Zr3PbCaSrO9 in Pnma | DFT (r2SCAN) | magnetic moment per atom 0.00 μB/atom
TiHgSe2 in P-3m1 | r²SCAN+rVV10 | magnetic moment per atom 0.00 μB/atom
TiVO4 in Cm | r²SCAN+U | magnetic moment per atom 0.17 μB/atom
Os2Tm in P63/mmc | DFT (r2SCAN) (remark: 4f moments left out) | magnetic moment per atom 0.00 μB/atom
Tb2CoGeO6 in R-3 | r²SCAN+rVV10 (remark: 4f moments left out; the magnetic order is undecided) | magnetic moment per atom 0.30 μB/atom
NiZn4O5 in P1 | r²SCAN+U (remark: the magnetic order is undecided) | magnetic moment per atom 0.20 μB/atom
Zn4Cu9Ca in I4/mcm | DFT (r2SCAN) | magnetic moment per atom 0.00 μB/atom
Mn5CoS4 in Pm | DFT (r2SCAN) | magnetic moment per atom 0.00 μB/atom
ReB2-type ruthenium diboride in P63/mmc | DFT (r2SCAN) | magnetic moment per atom 0.00 μB/atom
W2TiC3 in R-3m | DFT (r2SCAN) | magnetic moment per atom 0.00 μB/atom
beryllium titanate (BeTiO3) in R-3 | r²SCANh | magnetic moment per atom 0.00 μB/atom
ordered Ga0.2Al0.8As in I-4 | hybrid DFT (HSE06) | magnetic moment per atom 0.00 μB/atom